First-principles data

Formula	Space group	Case	Theory	Result
MgLaAg2Cu2	#164	lattice fixed to that of MgLaAg2Zn2	DFT-PBEsol	min. optical phonon freq. at Γ (imag. as negative) 60.78 cm⁻¹
Cu2InGaSe2O2	#42	-	DFT-r2SCAN	min. optical phonon freq. at Γ (imag. as negative) -32.89 cm⁻¹
BiNO2F6	#65	pressurized to 1.5 GPa	HSE06+D3	min. optical phonon freq. at Γ (imag. as negative) -38.01 cm⁻¹
Fr2CuAgTiS4	#21	uniaxially strained by +1% along [010]	DFT-PBEsol	min. optical phonon freq. at Γ (imag. as negative) 21.87 cm⁻¹; mean high-frequency relative permittivity 5.598; zero-frequency electronic refractive index (directional average) 2.366
Ca2Cd2AsS2Cl	#44	-	PET-MAD-S 1.6 (machine-learned potential)	min. optical phonon freq. at Γ (imag. as negative) -28.66 cm⁻¹
CoPdAg2In	#156	-	DFT-PBEsol	min. optical phonon freq. at Γ (imag. as negative) 94.46 cm⁻¹
RbMg4P2As	#123	uniaxially strained by +3.6% along [100]	PBEsol+D3(BJ)	min. optical phonon freq. at Γ (imag. as negative) 47.43 cm⁻¹
EuOH	#166	-1.5% biaxial strain parallel to (0001)	PET-OMat-S (machine-learned potential)	min. optical phonon freq. at Γ (imag. as negative) 94.46 cm⁻¹
CdZn2STe2	#119	uniaxially strained by +1.5% along [001]	Stillinger-Weber (force field)	min. optical phonon freq. at Γ (imag. as negative) 70.39 cm⁻¹
Mg3Rh3In	#166	-	PET-OMat-S (machine-learned potential)	min. optical phonon freq. at Γ (imag. as negative) 77.80 cm⁻¹
MgScTa	#107	lattice fixed to that of MgScZr	DFT-PBEsol	min. optical phonon freq. at Γ (imag. as negative) 157.8 cm⁻¹
SiGeO4	#1	pressurized to 4 GPa	DFT-r2SCAN	min. optical phonon freq. at Γ (imag. as negative) 80.26 cm⁻¹